Simulation summary

HSE06 on r2SCAN geometries gives a Ga atom (bonded to 4 O; 3.33 Å from the defect) at interstitial H (charge +1; as a hydroxyl; nearest metals Zn at 2.5 Å, In at 2.8 Å, In at 2.8 Å, Ga at 3.0 Å and In at 3.1 Å) in a-InGaZnO4 cooled at a rate of 270 × 10¹² K/s (remark: such values missed their lab check; a learned potential made the glass) a quadrupole coupling C_Q of ⁷¹Ga of 19.2 MHz.